Simulation summary

- rock-salt MgO with 2 B in place of Mg and 1 vacant Mg site in a 16 f.u. cell, most favourable arrangement found, vanishing stress tensor, Fmm2: r2SCAN+rVV10 (remark: not checked against measurements) fractional contribution of oxygen to the valence band edge 0.97, O-projected weight of the conduction band edge 0.53, Mg-projected weight of the conduction band edge 0.40, B-projected weight of the conduction band edge 0.07
- (111)-stacked superlattice of SrO and BaO, both in the sodium chloride structure, 3 cation layers alternating with 1, no applied stress, R-3m space group: r2SCAN+rVV10 (remark: not checked against measurements) fractional contribution of oxygen to the valence band edge 0.92, fractional contribution of strontium to the valence band edge 0.05, Sr-projected weight of the conduction band edge 0.54, Ba-projected weight of the conduction band edge 0.38, O-projected weight of the conduction band edge 0.08